Calculated properties

Cd₂SeTe (P3m1) by HSEsol -> calculated E_gap 0.91 eV
GaAlSb2 (R3m), (11-20) surface, 4.3 Å film by GGA-PBEsol -> electron affinity 3.83 eV
Al₄C₂Si(112̄0) (R3̄m), 8.9-Å-thick slab by vdW-DF-cx -> average DOS within approximately ±0.2 eV of the Fermi level 0.074 states/eV per atom
Cd3SeTe2 (C2), neutral Te vacancy, 24-atom cell, from the pure elements by r²SCAN (remark: doubtful: it includes the strain energy of another functional's geometry) -> E_f 2.40 eV